Our DFT code (r2SCAN) run on 800 °C-grown GaAs + 10% GaP alloy (anion share 0.5, Be dopant at 10^16.91 atoms/cm³) finished: log10 of the p-type carrier density in 1/cm³ = 16.89, chemical-potential supersaturation = -1.35 eV
VASP (PBE) run on C-face 3C-SiC(111) terminated with 2/3 H and 1/3 OLi under −1% strain (remark: counted from the hydrogen-terminated face) finished: change in surface stress (Δf) = 0.771 N/m
HSE06 run on NaLuO₂ in C2/m finished: theoretical energy band gap = 5.64 eV
VASP (PBE+U) run on 10 nm layer of Ga₂₅In₁₁N₃₆:Sr finished: trap energy measured from the top of the valence band = 0.7549 eV, log₁₀ τ_SRH = -3.88 s, log₁₀ η_IQE (J = 10 A/cm²) = 1.92 %